{"formula": "strontium zinc arsenide Sr₂ZnAs", "sg": "No. 38", "xc": "r²SCAN+rVV10", "imaginary part of the interband dielectric function at 0.5 eV": 4.1, "imaginary part of the interband dielectric function at 0.75 eV": 4.7, "imaginary part of the interband dielectric function at 1 eV": 4.9, "imaginary part of the interband dielectric function at 1.25 eV": 4.0, "imaginary part of the interband dielectric function at 1.5 eV": 4.7, "imaginary part of the interband dielectric function at 2 eV": 11}
{"formula": "SrCo2Ga2", "sg": "I4/mmm", "xc": "DFT-r2SCAN", "imaginary part of the interband dielectric function at 3 eV": 9.0, "imaginary part of the interband dielectric function at 5 eV": 5.6}
{"formula": "Zr₆As₂N", "sg": "No. 12", "xc": "DFT-r2SCAN", "imaginary part of the interband dielectric function at 3 eV": 13, "imaginary part of the interband dielectric function at 5 eV": 10}
{"formula": "intermetallic Ca₅MgIn₆", "sg": "No. 71", "xc": "DFT-r2SCAN", "imaginary part of the interband dielectric function at 3 eV": 9.3, "imaginary part of the interband dielectric function at 5 eV": 4.3}
{"formula": "Ca2HfPt4Ge3", "sg": "P-4m2", "xc": "DFT-r2SCAN", "imaginary part of the interband dielectric function at 3 eV": 11, "imaginary part of the interband dielectric function at 5 eV": 8.2}
{"formula": "intermetallic La₄Co₂Rh", "sg": "No. 122", "xc": "DFT-r2SCAN", "imaginary part of the interband dielectric function at 0.5 eV": 55, "imaginary part of the interband dielectric function at 0.75 eV": 55, "imaginary part of the interband dielectric function at 1 eV": 43, "imaginary part of the interband dielectric function at 1.25 eV": 42, "imaginary part of the interband dielectric function at 1.5 eV": 40, "imaginary part of the interband dielectric function at 2 eV": 28}
{"formula": "lanthanum rhodium copper antimonide La₂Rh₄CuSb₃", "sg": "No. 115", "xc": "DFT-r2SCAN", "imaginary part of the interband dielectric function at 3 eV": 11, "imaginary part of the interband dielectric function at 5 eV": 7.3}
{"formula": "lanthanum nickel germanide La₂Ni₂Ge", "sg": "No. 15", "xc": "DFT-r2SCAN", "imaginary part of the interband dielectric function at 3 eV": 16, "imaginary part of the interband dielectric function at 5 eV": 8.2}